DFT results

Task: estimate the PBEsol result for a FeSi-type osmium monosilicide(001) slab (11.9 Å thick film).
Answer: mean distance to the closest neighbouring atom 2.370 angstrom, slab thickness between the outermost nuclei 10.70 angstrom and min. internuclear distance 2.291 angstrom

Q: What does PBE give for the neutral Co vacancy (V_Co) (14-fold site) in monoclinic FeCo in C2/m (24 atoms per supercell)?
A: The mean radial displacement of the defect's first coordination shell (positive outward) is -0.025 angstrom and the maximum displacement of a host atom from its unrelaxed position is 0.070 angstrom.

Task: estimate the HSE06@PBE result for Ge3SiO8 in C2/m.
Answer: calculated maximum gap around the Fermi energy 4.291 eV and calculated gap between the highest occupied and lowest unoccupied levels 4.291 eV

Q: What does PBEsol give for orthorhombic IrCoSi₂ in Pmn2₁?
A: The mean interatomic distance between cobalt and its 6 nearest neighbouring atoms is 2.378 angstrom.

Experiment gives bulk ZrO2 (tetragonal, P42/nmc) a band gap of 5.8 eV.
Q: What does TPSS give for the (100) surface of ZrO2 in P42/nmc (7.2 Å film)?
A: The calculated VBM–CBM gap is 3.65 eV.

Task: estimate the r2SCAN result for trigonal Sn₆Cu₅Au in P-3m1 (remark: doubtful: it includes the strain energy of another functional's geometry).
Answer: E_form -0.02 eV atom⁻¹

Task: estimate the PBE result for Zn at the Al position (Zn_Al) (site 2 of 3) in orthorhombic Al₆Re in Cmcm (1 in every 24 substituted).
Answer: DOS near E_F (about ±0.4 eV) 0.260 states/eV per atom

Task: estimate the PBEsol result for a rhombohedral ordered In₀.₂Ga₀.₈Sb(11-20) slab in R3m (4.5 Å thick film).
Answer: electron affinity (EA) 3.73 eV